IrPt2Cu (Pmmm) | vdW-DF-cx | ΔH_f: 0.0 eV/atom
MgLaCu2 (Fm-3m) | r2SCAN meta-GGA | ΔH_f: -0.1 eV/atom
ordered ScSe0.5Te0.5 (P6_3/mmc) | DFT-LDA | ΔH_f: -1.5 eV/atom
Co4As3PSeS3 (R3) | r2SCAN meta-GGA | ΔH_f: -0.5 eV/atom
TiTaAgAl5 (P4/mmm) | SevenNet-l3i5 (machine-learned potential) | ΔH_f: -0.2 eV/atom
ordered Mg0.5Cd0.5O (Pmmn) | DFT-LDA (remark: doubtful: it includes the strain energy of another functional's geometry) | ΔH_f: -2.1 eV/atom
NbRu4Al3 (Pmmm) | MS1 | ΔH_f: -0.7 eV/atom
BaPdZnGa (R3m) | HSE06 hybrid DFT (remark: doubtful: it includes the strain energy of another functional's geometry) | ΔH_f: -0.6 eV/atom
antiperovskite Co3PdN | PET-OMat-S (machine-learned potential) | ΔH_f: 0.0 eV/atom
Ca2LaBiO6 (R-3) | AM05 | ΔH_f: -2.4 eV/atom
K4NiP2S8 (P-1) | DFT-LDA | ΔH_f: -1.0 eV/atom
chalcopyrite CdGeAs2 (I-42d) | HSE06 hybrid DFT | ΔH_f: -0.2 eV/atom [observed: formation enthalpy = -64.8 kJ/mol]
TaCu2In (Fm-3m) | DFT (PBEsol) | ΔH_f: 0.2 eV/atom
Au2In2Se3S (Pm) | PBEsol+D3(BJ) (remark: doubtful: it relaxed to a cell whose proportions differ from the given one's by over 8%) | ΔH_f: -0.3 eV/atom
ordered Cs2AuSb0.5As0.5 (Amm2) | HSE06 hybrid DFT | ΔH_f: -0.5 eV/atom
IrAlO4 (I41md) | DFT (PBEsol) | ΔH_f: -1.8 eV/atom
Hg2SnSiAs4 (I-42m) | TM | ΔH_f: 0.1 eV/atom
LiNbO3-type magnesium titanate | N12 | ΔH_f: -2.9 eV/atom [observed: MgTiO3 (R-3): formation enthalpy = -1576.2 kJ/mol, or -3.2672 eV/atom]
ScCu2Al3 (P6/mmm) | PET-OMat-S (machine-learned potential) | ΔH_f: -0.3 eV/atom
Al3Ga3P4As2 (P3m1) | DFT-LDA | ΔH_f: -0.5 eV/atom
Lu3ScB8 (P6/mmm) | r2SCAN+SOC | ΔH_f: -0.8 eV/atom
Lu2NS (R3m) | r2SCAN+SOC | ΔH_f: -2.0 eV/atom
Mg2Zn3CdSe2Te4 (C2) | SCAN (remark: doubtful: it includes the strain energy of another functional's geometry) | ΔH_f: -0.7 eV/atom
NiAu2Zn3 (P4/mmm) | DFT-LDA (remark: doubtful: it includes the strain energy of another functional's geometry) | ΔH_f: -0.2 eV/atom